First-principles data

formula	space group	system	method	remark	result
Pb2TiSnO6	Amm2	+2.4% shear strain between [010] and [001]	TPSS	doubtful: the cells may differ in a second way, such as a distortion that only some of them made, so their differences needn't come from the stated change	hole eff. mass (directional harmonic avg.) 0.770 m_0
GeSi3O8	No. 47	pressurized to 15 GPa	DFT-LDA	-	hole eff. mass (directional harmonic avg.) 1.206 m_0
Mg4ZnO5 (magnesium zinc oxide)	No. 71	-	DFT-LDA	doubtful	hole eff. mass (directional harmonic avg.) 2.060 m_0
Ge2HfSiN4O2	No. 1	under uniaxial strain of +2% in the [010] direction, other dimensions fixed	GGA-PBEsol	-	hole eff. mass (directional harmonic avg.) 2.564 m_0
Sn3SiO8	Cmmm	+3% uniaxial strain along [001]	GGA-PBE	-	hole eff. mass (directional harmonic avg.) 1.605 m_0; E(ε) − E(0) 9.609 meV per atom; stress along the uniaxial loading direction (positive for tension) 8.984 GPa
Sn2GeSiN4	No. 26	-	PBE+D3(BJ)	doubtful	hole eff. mass (directional harmonic avg.) 0.450 m_0
VTaO4	P-4m2	-	PBE+U	-	hole eff. mass (directional harmonic avg.) 4.308 m_0; highest spin moment of any atom 1.940 μB
PbSe2O5 (lead diselenite)	No. 14	-	r2SCAN+rVV10	-	hole eff. mass (directional harmonic avg.) 1.520 m_0